Simulation summary

[r²SCAN+rVV10] alpha-cristobalite SiO2 (101) surface carrying 4.9 × 10¹⁴ single silanols/cm², gain peak (mostly the O-H stretch of OH bonded to Si) in the infrared difference spectrum (after less before, reacting groups only, field normal to the surface, 20 cm-1 line width) of the step O-HfCl3* + NH3 → O-HfCl2(NH2)* + HCl (earlier: HfCl4 binds at O-H and loses Cl as HCl), cell covering 1.6 square nanometres (remark: not checked against measurements; the product may have lower forms): ΔIIR gained per cell (equal-height single line) = 6.1 km/mol
[r²SCAN+rVV10] otherwise H-terminated Si(110), gain peak (mostly the Si-H stretch of SiH bonded to three Si) in the infrared difference spectrum (after less before, reacting groups only, field normal to the surface, 20 cm-1 line width) of the step Si2H6(g) → SiH3* + SiH3* (at two bonded surface atoms (bare Ge and bare Ge)), cell covering 1.3 square nanometres (remark: not checked against measurements; this method's intensities are noisy on Si and Ge, and weak ones by twofold or more; the product may have lower forms): ΔIIR gained per cell (equal-height single line) = 12 km/mol